First-principles data

Fe2SbF3 in C2; r²SCAN+U; maximum local magnetic moment 3.30 μ_B; saturation magnetization 0.00 T; energy advantage of parallel spin alignment over the best alternative arrangement -66 meV per magnetic atom
RbO4 in I-42m, #121; DFT (r2SCAN); heat of formation -0.42 eV atom⁻¹
MnLaGeF in P4/nmm, #129; r²SCAN+rVV10; calculated density 6.42 g/cc; cohesive energy 5.16 eV atom⁻¹; electronic DOS g(EF) 0.05 per eV per atom
VNa3O4 in I-42m, #121; r²SCAN+D3; heat of formation -2.34 eV atom⁻¹; vs measured: VNa3O4 (phase not stated): formation enthalpy -420 kcal/mol (298 K)
YTlTe2 in R-3m, #166; DFT (r2SCAN); mean atomic volume 35.0 A^3/atom
Ni2Rb7F11 in I4/mmm, #139; DFT (r2SCAN); theoretical electronic band gap 3.31 eV
NaSrO2H in P4/nmm, #129; r²SCAN+rVV10; mean atomic volume 13.8 A^3/atom
NaVN2 in I-42d; DFT (r2SCAN); mean atomic volume 13.4 A^3/atom
RbMgH3 in P63/mmc; hybrid DFT (HSE06); theoretical min. direct gap 4.23 eV
Na2CuSb in Cmcm; DFT (r2SCAN); net spin moment 0.00 μ_B/atom
Co2Na2O5 in Ccc2, #37; r²SCAN+U; heat of formation -1.15 eV atom⁻¹
Cs2ReCl6 in Fm-3m; DFT (r2SCAN); theoretical electronic band gap 1.95 eV
CoLi6OF6 in I4/mmm, #139; r²SCAN+U; theoretical min. direct gap 2.93 eV
Ti3Sb in Cmcm; DFT-PBE; compression modulus 120 GPa
MoTiBr6 in P42/m, #84; r²SCAN+U+rVV10; calculated density 4.24 g/cc
U2La2O9 in P-3m1, #164; DFT (r2SCAN); compression modulus 167 GPa
Pb2KF5 in I4/mcm, #140; DFT-PBE; calculated density 5.87 g/cc; energy relative to competing phases 74 meV/atom; cohesive energy 3.96 eV atom⁻¹
Ac2Ra3O6 in P-3m1, #164; DFT (r2SCAN); theoretical electronic band gap 2.68 eV
U2BaS4 in I-42d, #122; DFT-PBE; maximum local magnetic moment 2.44 μ_B; saturation magnetization 0.43 T; magnitude of the spin polarisation P at the Fermi energy 100 %; energy advantage of parallel spin alignment over the best alternative arrangement 77 meV per magnetic atom
Sn4PdK4 in F-43m, #216; DFT-PBE; theoretical electronic band gap 0.00 eV
ferroelectric KH2PO4; hybrid DFT (HSE06); heat of formation -1.91 eV atom⁻¹; vs measured: KH2PO4 (I-42d): formation enthalpy -1568.3 kJ/mol (298 K)
LiSiBO4 in I-4; hybrid DFT (HSE06); theoretical electronic band gap 8.57 eV
Bi2Pt in I4/mmm, #139; DFT-PBE; calculated density 13.17 g/cc; energy relative to competing phases 129 meV/atom; cohesive energy 3.65 eV atom⁻¹; electronic DOS g(EF) 0.50 per eV per atom; vs measured: Bi2Pt (pyrite, Pa-3): density 13.526 g/cm³ (298 K)
Rb2HgF2 in P4/nmm; hybrid DFT (HSE06); theoretical electronic band gap 2.01 eV